First-principles data

r2SCAN+rVV10 with HSE06 band edges run on I4/mcm CuAl2 (110) contact on R-3 ZnSnF6 (01-12) (remark: this method failed a lab check: a barrier's change between two metals on one substrate) finished: electron barrier = 0.40 eV, hole barrier = 5.93 eV
r2SCAN+rVV10 with HSE06 band edges run on Cmcm SnSe (010) on a R-3m RbNdSe2 (10-11) substrate (remark: 4f levels left out) finished: valence offset (film less substrate) = 1.48 eV, conduction offset (film less substrate) = -0.54 eV
r2SCAN+rVV10 run on Fd-3m ZnGa2O4 (110) covered by P-4m2 InGaP2 (112) [zincblende (110)] finished: work of separation = 1.34 J/m², shortest distance across = 1.98 Å, interface dipole = -0.09 eV
r2SCAN+rVV10 with dielectric-dependent hybrid r2SCAN band edges run on P-4m2 Si3Ge (112) [diamond structure (110)] on a F-43m SiGe (110) substrate (remark: not checked against measurements) finished: valence offset (film less substrate) = -0.18 eV, conduction offset (film less substrate) = -0.40 eV